amorphous gallium-zinc oxide (5:1 Ga:Zn), Ga atom (bonded to 4 O; to 5 O without the defect; 3.70 Å from the defect) at interstitial H (charge -1; as a hydroxyl; nearest metals Zn at 2.4 Å, Ga at 2.4 Å, Ga at 2.9 Å, Ga at 3.1 Å and Ga at 3.6 Å) by r²SCAN (remark: not checked against measurements; a learned potential made the glass; metals trap two of the electrons, and in HSE06 such forms are almost never as stable as charge +1; includes a lasting rearrangement of the glass; without the cell's charged background, about 0.2 eV higher per unit of positive charge; with the core hole its sign may differ) -> initial-state Ga 1s binding-energy shift (relative to its element's mean in the defect-free film) 0.28 eV, initial-state Ga 1s binding-energy shift (relative to the same atom without the defect) -0.02 eV
a-InGaZnO4 at a low density of 5.24 g/cm³, Ga atom (bonded to 4 O; 2.69 Å from the defect) at interstitial H (charge -1; as a hydroxyl; nearest metals Zn at 2.5 Å, Ga at 2.7 Å, In at 2.9 Å, Ga at 3.3 Å and Ga at 3.6 Å) by r²SCAN (remark: not checked against measurements; a learned potential made the glass; metals trap two of the electrons, and in HSE06 such forms are almost never as stable as charge +1; includes a lasting rearrangement of the glass; without the cell's charged background, about 0.2 eV higher per unit of positive charge; with the core hole its sign may differ) -> initial-state Ga 1s binding-energy shift (relative to its element's mean in the defect-free film) -0.01 eV, initial-state Ga 1s binding-energy shift (relative to the same atom without the defect) -0.04 eV
non-crystalline In–Ga–Zn oxide with [In]:[Ga]:[Zn] = 1:3:6, Ga atom (bonded to 4 O; 2.88 Å from the defect) at an O vacancy holding one H (charge +1; as H on metal; the missing O was bonded to 1 Ga and 3 Zn; nearest metals Zn at 1.7 Å, Zn at 1.9 Å, Zn at 2.2 Å, Ga at 2.9 Å and Zn at 2.9 Å) by r²SCAN (remark: not checked against measurements; a learned potential made the glass; without the cell's charged background, about 0.2 eV higher per unit of positive charge; with the core hole its sign may differ) -> initial-state Ga 1s binding-energy shift (relative to its element's mean in the defect-free film) 0.80 eV, initial-state Ga 1s binding-energy shift (relative to the same atom without the defect) 0.68 eV
amorphous-phase Ga2O3, Ga atom (bonded to 4 O; 3.91 Å from the defect) at an O vacancy (charge 0; the missing O was bonded to 3 Ga; nearest metals Ga at 1.7 Å, Ga at 1.9 Å, Ga at 3.1 Å, Ga at 3.2 Å and Ga at 3.7 Å) by r²SCAN (remark: not checked against measurements; a learned potential made the glass; includes a lasting rearrangement of the glass; with the core hole its sign may differ) -> initial-state Ga 1s binding-energy shift (relative to its element's mean in the defect-free film) 0.05 eV, initial-state Ga 1s binding-energy shift (relative to the same atom without the defect) 0.15 eV
non-crystalline In–Ga–Zn oxide with [In]:[Ga]:[Zn] = 1:4:1, Ga atom (bonded to 4 O; 2.54 Å from the defect) at interstitial H (charge -1; as a hydroxyl; nearest metals Ga at 2.4 Å, Ga at 2.5 Å, Ga at 2.9 Å, In at 3.1 Å and Ga at 3.3 Å) by r²SCAN (remark: not checked against measurements; a learned potential made the glass; metals trap two of the electrons, and in HSE06 such forms are almost never as stable as charge +1; without the cell's charged background, about 0.2 eV higher per unit of positive charge; with the core hole its sign may differ) -> initial-state Ga 1s binding-energy shift (relative to its element's mean in the defect-free film) -0.39 eV, initial-state Ga 1s binding-energy shift (relative to the same atom without the defect) -0.08 eV
non-crystalline In–Ga–Zn oxide with [In]:[Ga]:[Zn] = 1:1:2, Ga atom (neighbours O at 1.83, 1.85, 1.85 and 1.90 Å; nearest metal Ga at 3.02 Å), undefected host, quenched structure no. 5 by r²SCAN (remark: not checked against measurements; a learned potential made the glass) -> initial-state Ga 1s binding-energy shift (relative to its element's mean in the defect-free film) 0.20 eV
non-crystalline In–Ga–Zn oxide with [In]:[Ga]:[Zn] = 2:1:1, Ga atom (bonded to 4 O; 3.65 Å from the defect) at an O vacancy (charge 0; the missing O was bonded to 1 In, 1 Ga and 1 Zn; nearest metals Ga at 1.5 Å, In at 1.7 Å, Zn at 2.0 Å, Ga at 3.1 Å and Zn at 3.5 Å) by r²SCAN (remark: not checked against measurements; a learned potential made the glass; with the core hole its sign may differ) -> initial-state Ga 1s binding-energy shift (relative to its element's mean in the defect-free film) 0.00 eV, initial-state Ga 1s binding-energy shift (relative to the same atom without the defect) -0.01 eV
amorphous indium-gallium oxide (1:2 In:Ga), Ga atom (bonded to 6 O; 2.85 Å from the defect) at interstitial H (charge +1; as a hydroxyl; nearest metals Ga at 2.3 Å, In at 2.5 Å, In at 2.5 Å, Ga at 2.7 Å and Ga at 2.9 Å) by r²SCAN (remark: not checked against measurements; a learned potential made the glass; without the cell's charged background, about 0.2 eV higher per unit of positive charge; with the core hole its sign may differ) -> initial-state Ga 1s binding-energy shift (relative to its element's mean in the defect-free film) -0.30 eV, initial-state Ga 1s binding-energy shift (relative to the same atom without the defect) 0.28 eV